Calculated properties

Formula; System; Theory; Remark; Result
Mo(110), with half a layer of O in threefold hollows (2×1); "band of the antisymmetric Mo-O stretch of O bonded to three Mo (the lower in wavenumber of 2 such; 8 modes per cell), 1.1 nm² cell"; rev-vdW-DF2; -; mean length of the stretching bonds 2.052 Å
otherwise H-saturated Si(110) surface; band of the Si-H stretch of SiH bonded to Ge (one mode per cell) at the reacting site after the step SiH3* → SiH* + H2(g) (at two bonded surface atoms (Ge-SiH3 and Ge-H)), 1.3 nm² cell; r2SCAN+rVV10; the product may have lower forms; "mean length of the stretching bonds 1.523 Å; Cartesian force constant between the bond's two atoms (along the bond) 14.2 eV/Å²"
(0001) surface of β-Si3N4 bearing 6.0 NH2 and 6.0 NH per square nanometer; "band of the antisymmetric N-H stretch of hydrogen-bonded NH2 bonded to two Si (one mode per cell) at the reacting site after the step N-MoF5* + NH3 → N-MoF4(NH2)* + HF (earlier: MoF6 binds at N-H and loses F as HF; one surface proton had also moved), 1.5 nm² cell"; r2SCAN+rVV10; the product may have lower forms; "mean length of the stretching bonds 1.038 Å; Cartesian force constant between the bond's two atoms (along the bond) 31.4 eV/Å²; hydrogen-bond length from H to N 1.87 Å"
otherwise H-saturated Ge(110) surface; band of the Ge-H stretch of GeH bonded to three Ge (2 modes per cell) at the reacting site after the step SiH4(g) → SiH3* + H* (at two bonded surface atoms (bare Ge and bare Ge)), 1.4 nm² cell; rev-vdW-DF2; the product may have lower forms; mean length of the stretching bonds 1.560 Å
α-cristobalite SiO2(101) with a single-silanol density of 4.9 nm⁻²; "band of the O-C stretch of CH3 bonded to O (mixed with the skeletal bend at Si bonded to C and three O; 2 modes per cell) at the reacting site after the step O-H* + SiPh(OMe)3 → O-SiPh(OMe)2* + MeOH, 1.6 nm² cell"; r2SCAN+rVV10; the product may have lower forms; "mean length of the stretching bonds 1.435 Å; Cartesian force constant between the bond's two atoms (along the bond) 19.6 eV/Å²; share of the named motion in the band 44 %"
clean Si0.25Ge0.75(001)-2×1; band of the symmetric Si-H stretch of SiH3 bonded to Si (one mode per cell) at the reacting site after the step SiH4(g) → SiH3* + H* (at the two atoms of one dimer (bare Si and bare Si)), 2.5 nm² cell; r2SCAN+rVV10; the product may have lower forms; "mean length of the stretching bonds 1.488 Å; Cartesian force constant between the bond's two atoms (along the bond) 16.4 eV/Å²"
hydroxylated α-Al2O3(0001) surface with 15.3 bridging OH groups per nm²; "band of the O-H stretch of hydrogen-bonded OH bonded to two Al (mixed with the O-H stretch of weakly hydrogen-bonded OH bonded to two Al; the highest in wavenumber of 3 such; one mode per cell) at the reacting site after the step O-H* + SiMe3Cl → O-SiMe3* + HCl, 1.4 nm² cell"; HSE06-D3(BJ); the product may have lower forms; mean length of the stretching bonds 0.953 Å
Cu(111) (clean); "band of the C-C stretch of CH bonded to two C (mixed with the bend of CH bonded to two C; the 3rd highest in wavenumber of 3 such; one mode per cell) at the reacting site after the step aniline → NHPh* + H* (aniline dissociates at a bond to H), 0.9 nm² cell"; DFT-PBEsol; the product may have lower forms; mean length of the stretching bonds 1.398 Å
hydroxylated monoclinic HfO2(-111), with 2.3 terminal OH and 2.3 bridging OH per nm²; "band of the Si-C stretch of CH3 bonded to Si (mixed with the rock of CH3 bonded to Si; 2 modes per cell) at the reacting site after the step O-H* + SiMe2(NMe2)2 → O-SiMe2(NMe2)* + HNMe2, 1.3 nm² cell"; DFT-PBEsol; the product may have lower forms; mean length of the stretching bonds 1.876 Å
(NH2 + H)/AlN(10-10) at full coverage (one NH2 atop each surface Al, one H atop each surface N); "band of the Al-N stretch of NH2 bonded to Al (mixed with the motion of the slab's own bonds; one mode per cell) at the reacting site after the step N-H* + MoO2Cl2 → N-MoO2Cl* + HCl, 0.9 nm² cell"; DFT-PBEsol; the product may have lower forms; mean length of the stretching bonds 1.836 Å
hydroxylated monoclinic ZrO2(-111) with terminal OH, bridging OH and H2O densities of 2.3, 2.3 and 2.3 nm⁻² respectively; band of the O-H stretch of hydrogen-bonded OH bonded to two Zr (3 modes per cell), 1.3 nm² cell; rev-vdW-DF2; -; mean length of the stretching bonds 0.989 Å